Formula, Case, Functional, Remark, A_iso(⁷⁵As) [MHz], Axial component T of the As-75 hyperfine tensor (A∥ = a_iso + 2T) [MHz]
cubic gallium arsenide, "Ag_Ga, charge -1, spin 1/2, about C1 symmetry, nucleus: As with 3 Ga at 2.42 to 2.44 Å and 1 Ag at 2.55 Å, with the most spin", HSE06, sensitive to the k-mesh; the isotropic part lacks core polarization; in a test radical the isotropic part was over 25% off the all-electron value, 150, 109